Simulation summary

Crystal, Space group, Method, Result
GdGaO3, Pnma, DFT-r2SCAN, bulk over shear modulus 2.17; longitudinal sound speed 6.24 km/s; transverse sound speed 3.34 km/s; mean sound speed 3.73 km/s; Debye temperature 495 K; minimum lattice thermal conductivity 1.4 W/(m K)
Sc3Mg4Al, Immm, DFT-r2SCAN, states at the Fermi level per eV per atom of its element (Sc 3d) 1.21; states at the Fermi level per eV per atom of its element (Al 3p) 0.16
TiRuGe, Ima2, DFT-r2SCAN, mean Bader charge (Ti) 1.45 e; mean Bader charge (Ru) -0.80 e; mean Bader charge (Ge) -0.65 e
TiPt6Sn, P4/mmm, DFT-r2SCAN, elastic constant (C11) 322 GPa; elastic constant (C12) 197 GPa; elastic constant (C13) 191 GPa; elastic constant (C33) 308 GPa; elastic constant (C44) 86.0 GPa; elastic constant (C66) 107 GPa
LaMg7Zn5, Imm2, DFT-r2SCAN, shear modulus 40.5 GPa; Young's modulus 97.7 GPa; Poisson ratio 0.20; density 4.16 g/cm³; hydrostatic bulk modulus 55.1 GPa; universal anisotropy index 0.12
Sr2ZnIn7, P-4m2, DFT-r2SCAN, energy of formation -0.39 eV per atom
C26H36Cd2N2Se6, P-1, r²SCAN+rVV10, energy above hull 161 meV/atom; cohesive energy 4.41 eV/atom; density 2.18 g/cm³
Y2(CN2)3, C2/m, DFT-r2SCAN, mean Bader charge (Y) 2.24 e; mean Bader charge (C) 1.79 e; mean Bader charge (N) -1.64 e
Rb3ScU2Se6, C2/m, r²SCAN+rVV10, hole mass (along b) 1.5 m_e; hole mass (along a) 1.6 m_e
Fe5Ni2Ir, I4/mmm, DFT-r2SCAN, reflectance (450 nm) 51 %; reflectance (550 nm) 56 %; reflectance (633 nm) 57 %; reflectance (650 nm) 57 %
Ag3Rh2NpS6, C2/m, DFT-r2SCAN, nearest neighbours (Rh–S) 2.40 Å; nearest neighbours (Ag–S) 2.50 Å; nearest neighbours (Np–S) 2.74 Å
K2Na2HgSb2, R-3m, r²SCAN+rVV10, "electrons per atom (filled shells, K 3p) 6.0; band centre from the valence band top (filled shells, K 3p) -14.49 eV; electrons per atom (filled shells, Hg 5d) 9.9; band centre from the valence band top (filled shells, Hg 5d) -7.05 eV; electrons per atom (filled shells, Sb 5s) 1.8; band centre from the valence band top (filled shells, Sb 5s) -8.19 eV"
Nb2VFe, P4/mmm, DFT-r2SCAN, interband ε2 (0.5 eV) 64; interband ε2 (0.75 eV) 53; interband ε2 (1 eV) 43; interband ε2 (1.25 eV) 39; interband ε2 (1.5 eV) 33; interband ε2 (2 eV) 27
SrMoO3, Ibam, r²SCAN+U, electron mass (along c) 0.52 m_e; electron mass (along b) 10 m_e; electron mass (along a) 11 m_e
Na3IBr2, Immm, r²SCAN+rVV10, distance to the next valence band 0.29 eV
Y2MgSn, P4/mmm, DFT-r2SCAN, plasma frequency 3.47 eV; rms Fermi velocity 4.63 ×10⁵ m/s; resistivity times mean free path 21.3 ×10⁻¹⁶ Ω m²; lowest plasma frequency 2.98 eV; highest plasma frequency 3.69 eV; resistivity times mean free path along best axis 19.0 ×10⁻¹⁶ Ω m²
Sc2TaMn5B2, P4/mbm, DFT-r2SCAN, states at the Fermi level 0.46 per eV per atom
Ta2CuZn, P4mm, DFT-r2SCAN, states at the Fermi level 0.61 per eV per atom
Ba2RhZnN, P4/mmm, r²SCAN+rVV10, elastic constant (C11) 100 GPa; elastic constant (C12) 19.4 GPa; elastic constant (C13) 28.5 GPa; elastic constant (C33) 246 GPa; elastic constant (C44) 22.4 GPa; elastic constant (C66) 10.5 GPa
Mg4HfNb3N8, R-3m, DFT-r2SCAN, nearest neighbours (Nb–N) 2.17 Å; nearest neighbours (Hf–N) 2.19 Å; nearest neighbours (Mg–N) 2.21 Å
PdRuF6, R-3, r²SCAN shifted to the HSE06 gap, refractive index at long wavelengths 1.99; electronic permittivity 3.96; refractive index at 589 nm 2.19; birefringence at long wavelengths 0.242; birefringence at 589 nm 0.456; onset of direct absorption at 1 per μm 2.37 eV
Ti6NSe2, C2/m, DFT-r2SCAN, permittivity at 633 nm (ε1) -1.3; permittivity at 633 nm (ε2) 22
PbVTeO6, P-31c, DFT-r2SCAN, hole mass (in the ab plane) 5.4 m_e
Li2Co(PO4)F, Pnma, DFT-HSE06, calculated least direct gap 4.86 eV